First-principles data

Formula & Symmetry & System & Method & Remark & Bulk modulus K [GPa] \\
\hline
ordered Hg$_{0.2}$Zn$_{0.8}$S$_{0.4}$Te$_{0.6}$ & R3m, No. 160 & - & Stillinger-Weber (force field) & - & 80 \\
Pt-Zn-Pb compound Pt$_{2}$ZnPb$_{2}$ & P-3m1, No. 164 & - & DFT (r2SCAN) & - & 62 \\
cadmium indium bismuth telluride (CdInBiTe) & R3m, No. 160 & fixed CdInSbTe cell & SevenNet-0+D3(BJ) (machine-learned potential) & - & 47 \\
ordered TiTaTe$_{0.25}$Se$_{0.75}$ & I4mm, No. 107 & - & rVV10 & doubtful & 64 \\
iron gallium silicide (Fe$_{4}$Ga$_{3}$Si) & Im-3m, No. 229 & - & MACE-MPA-0 (machine-learned potential) & - & 162 \\
CoPd3Ge2 & P3m1 & - & PET-OMat-S (machine-learned potential) & - & 138 \\
IrRh6Zn & P4/mmm & - & PET-OMAD-S (machine-learned potential) & - & 255 \\
scandium aluminum gallium nitride (Sc$_{5}$AlGaN$_{7}$) & R3m, No. 160 & - & PET-OMat-S (machine-learned potential) & - & 196 \\
Ti6SiGe5 & C2 & - & SevenNet-l3i5 (machine-learned potential) & - & 127 \\
YAu2Al2 & I4/mmm & - & PET-MAD-S 1.6 (machine-learned potential) & - & 107 \\
VFeCoSi & P4222 & - & PET-OMat-S (machine-learned potential) & - & 209 \\
Al$_{2}$Ga$_{3}$N$_{3}$P$_{2}$ & Cm, No. 8 & - & PET-OMat-S (machine-learned potential) & - & 118 \\